Calculated properties

| formula | space group | case | functional | directionally averaged hole effective mass (harmonic mean) [m_0] |
|---|---|---|---|---|
| orthorhombic ZnSiN2 | Pna21 | +1% uniaxial strain along [100] | r2SCAN+rVV10 | 1.146 |
| tetragonal Pb2GaNbO6 | P4/mmm, tetragonal | - | GGA-PBE | 0.510 |